Relaxed structures from a DFT study of the reaction Si2H6* → SiH3SiH2* + H* on Si-terminated PtSi(011) (axes b < a < c) precovered with 4.4 PF3 per nm²

They can include metastable forms and reference structures, such as a clean host or a free molecule. Learned potentials proposed many of the starting structures, and made any amorphous part.

A slab (F21P7Pt48Si48), relaxed in rev-vdW-DF2 with the first 48 atoms held:
124
Lattice="13.2958 0 0 -5.9615 11.8844 0 0 0 27.5" pbc="T T F"
Si 6.135 1.099 6
Si 12.101 1.52 6
Si 1.321 4.07 6
Si 7.286 4.491 6
Si -3.494 7.041 6
Si 2.472 7.462 6
Si 4.988 10.012 6
Si -2.342 10.433 6
Pt 3.877 0.831 6.859
Pt 8.06 2.352 6.859
Pt -0.938 3.802 6.859
Pt 3.245 5.323 6.859
Pt 7.544 6.773 6.859
Pt -1.569 8.294 6.859
Pt 2.729 9.744 6.859
Pt 6.912 11.265 6.859
Pt 10.164 0.376 7.21
Pt 1.167 1.826 7.21
Pt 5.35 3.347 7.21
Pt 9.648 4.797 7.21
Pt 0.535 6.318 7.21
Pt 4.834 7.768 7.21
Pt -4.279 9.289 7.21
Pt 0.019 10.739 7.21
Si 7.906 0.108 8.069
Si 10.422 2.658 8.069
Si 3.091 3.079 8.069
Si 5.607 5.629 8.069
Si -1.723 6.051 8.069
Si 0.793 8.601 8.069
Si 6.758 9.022 8.069
Si -4.021 11.572 8.069
Si 4.608 0.151 9.099
Si 7.124 2.701 9.099
Si -0.206 3.122 9.099
Si 2.31 5.672 9.099
Si 8.275 6.093 9.099
Si -2.505 8.643 9.099
Si 3.461 9.065 9.099
Si 5.977 11.615 9.099
Pt 0.567 0.984 9.958
Pt 4.866 2.433 9.958
Pt 9.049 3.955 9.958
Pt 0.051 5.405 9.958
Pt 4.234 6.926 9.958
Pt 8.533 8.376 9.958
Pt -0.58 9.897 9.958
Pt 3.719 11.347 9.958
Pt 6.942 0.492 10.234
Pt 11.177 1.946 10.258
Pt 2.144 3.46 10.272
Pt 6.344 4.92 10.282
Pt -2.66 6.428 10.339
Pt 1.518 7.91 10.279
Pt 5.82 9.392 10.272
Pt -3.284 10.885 10.262
Si 1.732 10.22 11.046
Si 2.889 1.296 11.068
Si 8.942 1.629 11.076
Si -1.92 4.259 11.069
Si 6.55 7.225 11.101
Si 4.148 4.584 11.175
Si 7.76 10.576 11.229
Si -0.73 7.65 11.263
Si 0.783 4.611 12.231
Si 9.299 7.572 12.246
Si -0.431 1.15 12.309
Si 5.523 1.713 12.287
Si 8.093 4.199 12.271
Si 3.278 7.068 12.265
Si -1.559 10.116 12.302
Si 4.452 10.515 12.269
Pt 1.518 2.398 12.922
Pt 0.411 11.369 12.879
Pt 0.916 6.895 13.026
Pt 5.293 8.322 12.973
Pt -3.893 9.882 12.986
Pt 10.571 0.91 13.054
Pt 5.871 3.964 13.148
Pt 10.085 5.404 13.085
Pt 2.523 9.251 13.058
Pt 3.634 0.447 13.153
Pt 7.891 1.859 13.193
Pt -1.183 3.377 13.185
Pt 7.353 6.378 13.187
Pt 3.091 4.799 13.274
Pt 6.744 10.819 13.568
Pt -1.69 7.985 13.692
Si 9.835 3.096 13.971
Si -0.914 5.656 13.991
Si 4.993 6.132 14.109
Si 2.533 11.499 14.14
Si 1.482 0.253 14.248
Si 7.649 8.553 14.184
Si 0.437 9.292 14.242
Si 3.414 2.553 14.482
P 5.627 3.212 15.508
P 6.04 10.869 15.739
P -2.401 8.299 15.812
F 7.097 3.777 15.961
P 0.212 5.593 16.072
F 5.886 1.815 16.237
F 1.186 4.391 16.216
F 4.927 9.854 16.177
P 1.379 10.58 16.177
P 2.116 1.488 16.307
P 9.864 3.274 16.303
F -2.948 9.673 16.308
F 11.383 0.286 16.368
F -3.514 7.352 16.389
F 4.915 4.073 16.645
F 1.123 6.762 16.555
F 0.6 1.651 16.811
F 11.31 3.065 16.854
F 2.022 9.342 16.943
F 7.1 10.561 16.857
F -0.029 10.744 16.93
F 9.515 4.625 16.994
F -1.33 8.073 16.952
F 2.623 0.219 17.114
F 2.073 11.672 17.149
F 9.089 2.253 17.175
F 2.656 2.507 17.446
F -0.654 5.391 17.365
